compound; symmetry; case; theory; result
(10-11) Co2Cu2Ni surface; R-3m; 8.5 Å thick film; EAM (force field); surface energy γ 2.0 J/m^2
Mo3Ti5; Pmm2; Mo_Ti^0 defect (site 4 of 4), 32-site supercell; hybrid DFT (HSE06); near-Fermi-level density of states (DOS, window half-width ≈ 0.4 eV) 1.011 states/eV per atom